First-principles data

transition-state theory with Eckart tunneling on r2SCAN-D4//ωB97X-D3(BJ) gives the gas-phase ligand exchange SiH2(CH3)2 + SiH4 → 2 SiH3CH3 (remark: not checked against measurements) a decadic logarithm of the reaction rate constant in cm³ per molecule per second at 100 °C in the high-pressure limit of -52.7, a decadic logarithm of the reaction rate constant in cm³ per molecule per second at 200 °C in the high-pressure limit of -44.4, a decadic logarithm of the reaction rate constant in cm³ per molecule per second at 300 °C in the high-pressure limit of -38.9 and a decadic logarithm of the reaction rate constant in cm³ per molecule per second at 400 °C in the high-pressure limit of -35.1.

TASK on r2SCAN geometries gives ZnO (P63mc) with I on 1.39% of the O sites (5.9×10²⁰ cm⁻³) (periodic array of neutral dopants, at the undoped r2SCAN lattice, no spin-orbit coupling) (remark: not checked against measurements) a number of free electrons donated by each dopant atom of 1.

r2SCAN+rVV10 gives Bi cluster with 2 atoms on Pt(111) (lowest-energy flat-lying configuration) (remark: the program warned about an electronic state) a minimum Bi–Bi distance within the cluster of 3.83 Å, a minimum distance to surface Pt atoms of 2.62 Å, a sum of the Bader charges of the cluster atoms of 1.45 e, a net Hirshfeld spin moment of the cluster of 0.0 μ_B and an adhesion energy of the cluster to the support, without cluster relaxation energy (positive = attractive) of 8.15 eV.

optB86b-vdW on r2SCAN geometries predicts that dissolved Rh in dititanium nitride (Ti2N) (space group P42/mnm) (element-rich limits at μi = μi(pure element) or where a vacancy formation energy reaches zero, other compounds neglected) (remark: not checked against measurements) has a Q_int (equilibrium, Ti-rich, from the most stable site) of 1.76 eV and a Q_int (equilibrium, N-rich, from the most stable site) of 3.93 eV.

optB88-vdW on rev-vdW-DF2 geometries predicts that an ordered monolayer of the sulfonic acid C6H6O3S (R-SO3H → RSO3* + H*, R = phenyl, H* on a surface anion) on clean (110) facet of RuO2 (Γ = 3.4 molecules nm⁻², 2/cell) (remark: this kind of calculation missed its lab check; r2SCAN+rVV10's magnetism here may be an artefact; such changes were mostly too negative; noisy by about 0.05 eV; without spin, though the layer may be magnetic) has a coating-induced work function change of -0.85 eV.

PBEsol ΔSCF on r2SCAN+rVV10 geometries predicts that a Br atom (bonded to Al of the surface) of reacted HBr (split into Br (on Al) and H (on O)) on clean a-Al2O3 slab (0.90 nm⁻² coverage) (remark: its lab check passed, but had no case like this; one small patch, and a learned potential made the glass; other products may be lower) has a Br 3d5/2 core-level binding energy (CLBE, from the surface's pre-adsorption vacuum level, aligned to one measured peak) of 74.63 eV.

HSE06 ΔSCF on r2SCAN+rVV10 geometries predicts that a surface Si atom (bonded to 3 Ge, and to Cl of the adsorbate; 0.5 Å below the adsorbate-free surface's top heavy atom) beside reacted SiCl4 (split into Cl3Si (on Ge) and Cl (on Si)) on clean Si0.5Ge0.5(100)-p(2×2) with buckled dimers (0.82 nm⁻² coverage) (remark: its lab check passed, but had no case like this; one random arrangement of the alloy; other products may be lower) has a Si 2p3/2 core-level binding energy (CLBE, from the surface's pre-adsorption vacuum level, aligned to one measured peak) of 105.08 eV and a Si 2p3/2 binding energy shift relative to the substrate peak of 0.85 eV.

HSE06 on r2SCAN geometries gives amorphous Ga-Zn mixed oxide with a molar Ga-to-Zn ratio of 1:5 (in the absence of defects) (remark: such values missed their lab check; a learned potential made the glass) a mean size of the quadrupole coupling C_Q of ⁶⁷Zn, highest of 7 quenched samples of 23.8 MHz, a 1σ inter-sample scatter of the mean ⁶⁷Zn NQCC magnitude, C_Q, over 7 quenched models of 0.7 MHz, a mean size of the quadrupole coupling C_Q of ⁷¹Ga, mean over 7 quenched samples of 15.9 MHz, an average magnitude of the ⁷¹Ga quadrupole coupling constant C_Q, minimum of 7 quenched samples of 14.2 MHz, a gallium-71 mean absolute C_Q (max of 7 quenched samples) of 18.6 MHz and a 1σ scatter of the mean quadrupole coupling constant magnitude C_Q of ⁷¹Ga over 7 quenched samples of 1.7 MHz.

ωB97X-D3(BJ) gives the reactant complex of the gas-phase protolysis GaClF2 + HCl → GaCl2F + HF (singlet) a Ga–F separation for the bond that undergoes scission in the reaction of 1.76 Å, a Mayer bond order (MBO) of the Ga–F bond cleaved during the reaction of 0.95, a H–Cl separation for the bond that undergoes scission in the reaction of 1.29 Å, a Mayer bond order (MBO) of the H–Cl bond cleaved during the reaction of 0.94, a Ga-Cl bond distance (bond that forms during the reaction) of 2.54 Å and a gallium-chlorine bond order from Mayer analysis for the bond that the reaction forms of 0.34.

r2SCAN meta-GGA predicts that the Mg(In)–Mg(In) pair in cubic indium sesquioxide (net charge 0, at the In lattice position having 6 O atoms 2.13 to 2.23 Å away) (remark: such values missed their lab check, which had only other elements) has an initial-state ΔBE(In 3d) vs. defect-free crystal (single atom at r = 2.7 Å from defect center) of -0.24 eV, an initial-state ΔBE(In 3d) vs. defect-free crystal (single atom at r = 3.0 Å from defect center) of -0.18 eV, an initial-state ΔBE(In 3d) vs. defect-free crystal (single atom at r = 4.3 Å from defect center) of -0.22 eV and an initial-state ΔBE(In 3d) vs. defect-free crystal (single atom at r = 4.4 Å from defect center) of -0.08 eV.

r2SCAN ΔSCF gives an In atom (neighbours O at 2.00, 2.03, 2.11 and 2.14 Å; nearest metal In at 3.24 Å; 3.63 Å from the defect) at interstitial H (charge +1; as a hydroxyl; nearest metals Ga at 2.4 Å, Zn at 2.5 Å, Ga at 2.8 Å, Zn at 2.9 Å and Ga at 3.1 Å) in amorphous oxide with a metal composition of In:Ga:Zn = 3:2:1 (remark: not checked against measurements; a learned potential made the glass; without the cell's charged background, about 0.2 eV higher per unit of positive charge) an In 3d core-level binding energy shift relative to the In average in the defect-free film of 0.17 eV.

LC-ωPBE-D3(BJ)/SMD//B3LYP-D4 with no outer waters gives the aqueous conversion of [TiO(C6H5O3)(OH)3]²⁻ (distorted octahedral, singlet, ligand bound by 1 carbonyl O and 1 phenolic O) to [TiO(C6H5O3)(OH)3]²⁻ (trigonal bipyramidal, singlet, ligand bound by 1 phenolic O) (ligand, in any protonation state: maltolate) (remark: not checked against measurements) a standard free energy change ΔG° at 25 °C of 11.5 kJ/mol.

r2SCAN+rVV10 gives Zn/ZrN(100) (single adatom, bare surface) (unreacted with the surface) (remark: this method missed its lab check) an Eb = E_slab + E_atom − E_slab+atom of 0.93 eV.

r2SCAN+rVV10 gives zb-AlN:B,Gd with B on 12.5% and Gd on 12.5% of cation sites (fully relaxed Al36B6Gd6N48 supercell, one special quasi-random structure) an effective coordination number (ECN) of N of 2.9 and a mean bond length around N of 1.792 Å.

r2SCAN meta-GGA predicts that Mn on Ga's site next to Si on Ga's site in wurtzite GaN (space group P63mc) (charge +1, Cs symmetry, local vibrational mode: the 7th highest of 8, in a phonon gap) (remark: its lab check passed, but had no case like this) has a harmonic vibrational frequency of 393 cm^-1 and an ω_harm (defect ²⁸Si → ³⁰Si) of 387 cm^-1.

r2SCAN+rVV10 gives the short-circuited Ru(0001)/Pca2_1-Hf0.5Zr0.5O2(111)/Ru(0001) heterostructure (6 cation planes thick, ordered alloy, hcp Ru strained to fit the film, abrupt single-domain model, polarization counted from cubic fluorite, with Ta in place of the metal of the electrode's first plane at its top interface, polarized away from the top interface, at the interface that the polarization points toward) (remark: not checked against measurements; an electrode reconstructed) a Hf(film)–Ru(electrode) contacts per unit interface area of 13.3 per nm², a shortest Hf(film)–Ru(electrode) distance of 2.95 Å and an average Hf(film)–Ru(electrode) bond length of 3.26 Å.

LAK on r2SCAN geometries predicts that an O atom (bonded to 1 In and 2 Ga; 2.72 Å from the defect) at an O vacancy (charge +2; the missing O was bonded to 2 Ga and 1 Zn; nearest metals Ga at 1.7 Å, Ga at 2.3 Å, Zn at 2.5 Å, Ga at 3.4 Å and Zn at 3.7 Å) in amorphous oxide with a metal composition of In:Ga:Zn = 2:3:1 (remark: such values missed their lab check; a learned potential made the glass; includes a lasting rearrangement of the glass) has a ¹⁷O quadrupolar coupling constant C_Q of 3.74 MHz.

RPBE//rev-vdW-DF2 gives CH3CCH on aluminum-terminated D0₂₃-structured ZrAl3(110) (remark: the same calculation in rev-vdW-DF2 missed its lab check on binding energies) a ΔG of adsorption at 200 °C and a pressure of 10 Pa, harmonic adsorbate model of -0.20 eV, a ΔG of adsorption at 300 °C and a pressure of 10 Pa, harmonic adsorbate model of 0.07 eV and a ΔG of adsorption at 400 °C and a pressure of 10 Pa, harmonic adsorbate model of 0.33 eV.

r2SCAN+rVV10 predicts that the reaction H(g) → H(surface) on H-adsorbed β-Si3N4(10-10) (9.1 atoms/nm² added to the pristine surface) (1.32 nm² supercell) (remark: not checked against measurements; a rebuilt layer, which a real surface needn't reach) has a mean energy of reaction for building up this coverage from zero of -3.90 eV.

r2SCAN meta-GGA gives a Si vacancy decorated with 2 H atoms near the interface of Si2N2O on Si(001) (Si side of interface 1, d = 3.5 Å) (remark: one site in one model; a nearby site is lower; a lower state of another sort isn't counted; a broken-symmetry spin state; an unsure charge correction; not checked against measurements) an energy released on binding 2 free H atoms at constant charge +2 of 7.86 eV.

HSE06 hybrid DFT gives C_i near SiO2 on polar-face 4H-SiC (model 3) (5.4 Å into the 4H-SiC from interface 2, the C face, (000-1), of 4H-SiC against SiO2, bonded to 1 C + 2 Si at charge +2, bonded to 4 Si at charge -2, Fermi level at the VBM of 4H-SiC, against graphite) (remark: one site in one model; not checked against measurements) a defect formation energy in charge state +2 of 4.16 eV, a defect formation energy in charge state +1 of 4.94 eV, a defect formation energy in charge state 0 of 6.47 eV and a defect formation energy in charge state -1 of 9.14 eV.

r2SCAN meta-GGA predicts that an O atom (bonded to 3 In; 2.78 Å from the defect) at an O vacancy holding two H (charge +2; as one H on metal and a hydroxyl; the missing O was bonded to 4 In; nearest metals In at 2.1 Å, In at 2.3 Å, In at 2.5 Å, In at 2.6 Å and Ga at 3.3 Å) in amorphous In-Ga-Zn oxide (In:Ga:Zn = 4:1:1) (remark: such values missed their lab check; a learned potential made the glass) has a ¹⁷O quadrupolar coupling constant C_Q of 5.41 MHz and an asymmetry parameter η of the electric field gradient tensor of 0.25.

HSE06 on r2SCAN+rVV10 geometries gives rs-AlN with 4.17 cation% Ca and 4.17 cation% Sn (fully relaxed Al44Ca2Sn2N48 supercell, one special quasi-random structure) (remark: not checked against measurements) an E_VBM − E_VBM(wurtzite), aligned at the anions of 0.49 eV and a ΔEc relative to wurtzite (anion-aligned) of 0.84 eV.

r2SCAN meta-GGA gives Pt hopping between interstitial positions in cubic diamond (carbon) (path: the lowest for long-range travel, charge 0) (remark: a rival form or path lies close; this method missed its lab check) a lowest principal value of the elastic dipole difference, saddle point minus orientation-averaged ground state (positive = expansive) of -18.2 eV, a ΔP2 (ΔP1 ≤ ΔP2 ≤ ΔP3), principal values of the saddle-point elastic dipole minus the orientation-averaged ground-state dipole, positive = expansive of -4.9 eV and a highest principal value of the activation elastic dipole tensor (saddle point minus orientation-averaged ground state, positive for expansion) of 33.2 eV.